First-principles data

Formula  Space group  System  Method  Remark  Result
hydroxylated m-ZrO2(-111) surface (4.5 bridging OH/nm²)  -  bis(ethylcyclopentadienyl)ruthenium adsorbed on a full inhibitor layer of ethanol (bound by EtOH + OH* → C2H5O* + H2O; 4.5 per nm²), 1.33 nm² periodic slab model  r2SCAN+rVV10  not checked against measurements  molecular adsorption energy (negative if bound) -0.74 eV
elementary step CH3N(CH)CHCHNCH3* → CH3NCHCH* + CH3NCH* on CoSi(100) with mixed Co/Si termination  -  -  optB88-vdW//rev-vdW-DF2  not checked against measurements  surface reaction energy ΔE, each adsorbate in its own cell -0.30 eV
AlN (wurtzite), B content 4.17% of cation sites  -  fully relaxed, one Al46B2N48 SQS, uniform switching through the layered hexagonal (P6_3/mmc) structure  r2SCAN+rVV10  this method missed its lab check; real films switch at far lower fields  intrinsic coercive field for forward switching, from the steepest slope of the energy path 33.3 MV/cm; intrinsic coercive field for backward switching, from the steepest slope of the energy path 33.3 MV/cm
HfO2 on the Ga-terminated GaAs(001) surface  -  mean line of the regular Hf atoms inside the amorphous HfO2 in a stack  HSE06 ΔSCF  one small model of the interface  offset of the GaAs-VBM-referenced Hf 4f binding energy from the vacuum-referenced value for HfF4 vapor -9.43 eV
gaseous TaF3Cl  -  name: chlorotrifluorotantalum  ωB97X-D3(BJ)  -  center-to-ligand Ta-F separation 1.869 Å; Ta–Cl distance 2.289 Å; smallest Cl–Ta–F valence angle 99 deg; maximum bond angle θ(Cl-Ta-F) 134 deg; smallest F–Ta–F bond angle 97 deg; maximum bond angle θ(F-Ta-F) 138 deg
the gas-phase reaction MoCl5 + Si(OSiH3)3 → MoCl4 + SiCl(OSiH3)3  -  second reactant: a molecular model of an E′ centre, which is a threefold Si with an unpaired electron; surface modeled: silica  PW6B95-D3(BJ)//ωB97X-D3(BJ)  not checked against measurements  ΔH_rxn at 298 K -315.2 kJ/mol
gas-phase reaction SiMe4 + H2S → SiMe3(SH) + CH4  -  -  PBE0-D3(BJ)  -  magnitude of the imaginary vibrational frequency at the first-order saddle point 613 cm-1; d_TS(S-H), breaking bond 1.872 Å; d_TS(Si-C), breaking bond 2.225 Å; r‡(C···H), forming 1.253 Å; r‡(Si···S), forming 2.729 Å
dicobalt hexacarbonyl tert-butylacetylene adsorbed on hydroxylated anatase TiO2(001), with 4.7 terminal OH per nm²  -  undissociated, 0.78 molecules/nm²  r2SCAN+rVV10  not checked against measurements; the real surface's reconstruction is left out  adsorption energy E_ads (negative = exothermic) -1.09 eV
wurtzite GaN  P63mc  Si on N's site, net spin 0 μB at charge +5 and 1 μB at charge +4  DFT-HSE06  it has rearranged away from the named sites; one charge is never the lowest (negative U); the same atoms are lower as another defect; an unsure charge correction  (4+/5+) transition level above the valence band 0.75 eV; (4+/5+) transition level below the conduction band 2.46 eV
reaction Rh(cyclo[CCHCHCHCH])* → Rh* + cyclo[CCHCHCHCH]* on Si-terminated MnP-type RhSi(011) (axes b < a < c)  -  -  harmonic transition-state theory on r2SCAN+rVV10//rev-vdW-DF2  the same calculation in rev-vdW-DF2 missed its lab check on barriers; the saddle has no imaginary mode on a rigid slab  log10 of the forward rate coefficient in s⁻¹ at 200 °C -5.1; log10 of the forward rate coefficient in s⁻¹ at 300 °C -1.9; log10 of the forward rate coefficient in s⁻¹ at 400 °C 0.4; 300 °C reverse rate constant per site at unit coverages, log10(k/s⁻¹) 8.7
gas-phase dissociation Si(vinyl)F → SiF + C2H3  -  -  CCSD(T)//ωB97X-D3(BJ)  not checked against measurements  0 K bond dissociation energy 3.66 eV
(101) surface of α-cristobalite SiO2 bearing 2.4 trimethylsiloxy and 2.4 OH groups per square nanometer  -  F atom (in C2HF3O2; bonded to C; one of 3 alike) of reacted CF3COOH (turned into C3H4F3O2 (with CH3 from the slab, on Si)), adsorption density 0.61 nm⁻²  r2SCAN ΔSCF on r2SCAN+rVV10 geometries  its lab check passed, but had no case like this; one of several forms of this termination; other products may be lower  F 1s XPS peak position on a binding-energy scale zeroed at the adsorbate-free surface's vacuum level and calibrated with one measured line 693.03 eV
O-doped Σ7 (321)[-111] symmetric tilt grain boundary of bcc W  -  solute coverage 1.06 atoms/nm²  DFT-r2SCAN  this method missed its lab check  ΔE_seg of the lowest-energy segregation site vs. the most stable bulk W site (negative = favourable) -3.05 eV
gaseous AsFCl⁻  -  singlet, anion of: chlorofluoroarsenic  ωB97X-D3(BJ)  -  As Hirshfeld charge -0.33 e; F Hirshfeld charge -0.31 e; Cl Hirshfeld charge -0.36 e
the reaction Ti(C6H6)2* → Ti(cyclo[CCHCHCHCHCH])(C6H6)* + H* on Si-terminated TiSi(210) (axes b < c < a)  -  -  optB88-vdW//rev-vdW-DF2  this method puts whole depositions too far uphill  surface reaction energy ΔE, each adsorbate in its own cell -0.49 eV
CaTiO3 (perovskite)  -  (001) film at -1% biaxial strain, space group Pm, pseudocubic axes a ≤ b, single domain at 0 K and fixed strain  DFT-PBEsol  the same calculation in r2SCAN+rVV10 missed its lab check; functionals disagree over twofold along one direction; functionals disagree on whether it's polar; the cell is polar, so this may be a frozen ferroelectric's response; r2SCAN+rVV10 overestimates undoped CaTiO3's permittivity  lowest principal value of the static dielectric constant κ 131; intermediate principal component of the diagonalized static dielectric tensor 137; max. principal static k-value 139
RhH(PF3)4(ads) on P-precovered Rh(111) with an P areal density of 5.1 × 10^14 cm⁻²  -  periodic surface cell of 1.57 square nanometres  rev-vdW-DF2  this method missed its lab check on clean surfaces; it binds differently on the clean surface  change in adsorption energy relative to the clean surface (positive = weaker binding) 0.68 eV
substitutional chlorine impurity (Cl_O) in amorphous In2O3  -  O site initially coordinated by four In (2.05, 2.11, 2.20, 2.23 Å), Fermi level at the CBM, chemical potentials from ½Cl2 and ½O2  DFT-HSE06  a learned potential made the glass; not checked against measurements; one site in one model  ΔE_f (charge +1) 2.02 eV
gas-phase dissociative electron attachment e⁻ + GeCl(NMe2) → GeCl + NMe2⁻  -  -  PBE0-D3(BJ)//ωB97X-D3(BJ)  not checked against measurements  thermodynamic threshold energy at 0 K 2.82 eV
MoBr_ads + H_ads -> Mo_ads + HBr_ads on Mo5Si3(110) (Si-terminated)  -  -  r2SCAN+rVV10//rev-vdW-DF2  this method puts whole depositions too far uphill  surface reaction energy ΔE, each adsorbate in its own cell 2.75 eV
gaseous IrOF4⁺  -  singlet, cation of: tetrafluorooxoiridium  ωB97X-D3(BJ)  -  Ir–O distance 1.608 Å; center-to-ligand Ir-F separation 1.814 Å; smallest F–Ir–F bond angle 83 deg; maximum bond angle θ(F-Ir-F) 139 deg; angle between the Ir–F and Ir–O bonds 110 deg
Al(hfac)(CH3)2 adsorbed on Cu(111)  -  hfac: hexafluoroacetylacetonate  detailed balance with unit sticking on rev-vdW-DF2  this method missed its lab check on binding energies  log10(k_des/s⁻¹) at 200 °C 11.8; log10(k_des/s⁻¹) at 300 °C 12.7; log10(k_des/s⁻¹) at 400 °C 13.4
gaseous RuI(CO)4  -  name: tetracarbonyliodoruthenium  r2SCAN-D4//ωB97X-D3(BJ)  not checked against measurements; probably a little low, as the bonds to iodine come out too short  electron affinity at the fixed neutral geometry 2.31 eV; vertical detachment energy of the anion 3.22 eV
tetragonal GeSi3  P-4m2, no. 115  Al(Ge) center, ordered alloy  r2SCAN with HSE06 band edges + a hydrogenic model with r2SCAN's band mass  this method missed its lab check  (1−/0) acceptor level above the valence band 0.03 eV; (1−/0) acceptor level below the conduction band 0.90 eV
clean InP(110) surface  -  -  PBEsol ΔSCF on r2SCAN+rVV10 geometries  its calibration, in a metal, may not carry over  bulk-like In 3d5/2 binding energy at about 4 Å depth (vacuum-level reference, calibrated using one measured line) 449.12 eV
a-In–Ga–Zn–O with cation ratio In:Ga:Zn = 4:2:3  -  O atom (bonded to 3 In and 1 Zn; 3.31 Å from the defect) at interstitial H (charge +1; as a hydroxyl; nearest metals In at 2.6 Å, In at 2.7 Å, Zn at 2.9 Å, In at 3.2 Å and In at 3.3 Å)  LAK on r2SCAN geometries  such values missed their lab check; a learned potential made the glass  ¹⁷O quadrupole coupling constant (C_Q) 2.20 MHz
(Y, Ce)-codoped HfO2 in the antipolar Pbca structure (12.5% and 6.25% cation substitution, respectively, with compensating vacancies at 3.12% of O sites)  -  fully relaxed, single Hf26Y4Ce2O62 SQS  HSE06 on r2SCAN+rVV10 geometries  not checked against measurements  calculated electronic band gap (counting any defect levels) 3.57 eV
wurtzite AlN alloyed with Ca and Zr at 25% and 25% of the cation sites, respectively  -  fully relaxed, single Al24Ca12Zr12N48 SQS  r2SCAN+rVV10  not checked against measurements  a-axis length 3.430 Å; unit-cell dimension along the c axis 5.135 Å
solid Sc(C5Me5)(C4H14NSi2)2 (C4H14NSi2 has SMILES C[SiH](C)[N-][SiH](C)C)  -  disordered molecular crystal modeled as ordered, space group P-1, 2 formula units in the primitive cell  rev-vdW-DF2  this method missed its lab check on differences between like compounds; this functional's sublimation energies depend on the pseudopotentials  vibrationless sublimation energy Δ_subE at 0 K 135.6 kJ/mol; molar enthalpy of sublimation at T = 298 K, taken as the electronic sublimation energy minus 2RT 130.7 kJ/mol; negative of the intermolecular lattice energy 141.3 kJ/mol; energy of the gas-phase optimised molecule relative to the isolated molecule in its crystal conformation -5.7 kJ/mol
SiH3SiHSiH3(ads) → SiH3SiH(ads) + SiH3(ads) on C54-phase TiSi2(111) with Si termination  -  -  RPBE//rev-vdW-DF2  not checked against measurements  surface reaction energy ΔE, each adsorbate in its own cell -0.17 eV
aqueous cleavage of the Sn-O bond of Sn(OH)3-OSn(OH)3 (a cluster model of SnO2) by oxalic acid  -  extra explicit waters: 3, etchant: 1 M, path: new group binds to the metal first  PBE0-D3(BJ)/SMD//B3LYP-D4  this method missed its lab check; rough, as its top isn't a saddle; the metal has fewer neighbors than in many solids, so may react far more easily than its film; the metal may hold too few waters; ωB97M-V's barriers on metals are below measured ones; forms with a further bridge, which can be much lower, were left out  ΔG‡ at 25 °C (maximum rise in G from the reactants or any prior minimum) 53.4 kJ/mol; log10 k (Eyring, per bond, k in s⁻¹, 25 °C, 1 M etchant) 3.4
CdI(g) + e⁻ → Cd(g) + I⁻(g)  -  -  CCSD(T)//ωB97X-D3(BJ)  not checked against measurements  thermodynamic threshold energy at 0 K -2.08 eV